{"formula": "adsorbed HfI4 on alpha-quartz SiO2(0001), 9.7 geminal SiOH/nm²", "case": "molecular adsorption, coverage 0.70 nm⁻²", "xc": "rev-vdW-DF2//r²SCAN+rVV10", "remark": "the same calculation in r2SCAN+rVV10 missed its lab check", "E_ads (negative for stable adsorption) [eV]": -0.67}